First-principles data

With GGA-PBE, we obtain for GaMg$_2$Li [Fm-3m] a ρ of 2.79 g/cm^3, an E$_{coh}$ of 1.99 eV atom⁻¹ and a N(E$_F$) of 0.28 per eV per atom. With PBEsol+DMFT at 600 K, we obtain for Li2CoSiO4 [Pmn21] (double counting: following, kelvin: 600) a mean long-time local moment on cobalt in dynamical mean-field theory of 2.9 μ_B.